Computed values

Task: estimate the MACE-MPA-0 (machine-learned potential) result for Ca1 Pd1 Y2 (space group P4/mmm).
Answer: formation energy -0.38 eV/atom